With PET-OMat-S (machine-learned potential), we obtain for CaAl2Ge2O8 [P-3] an average volume per atom of 14.2 A^3/atom.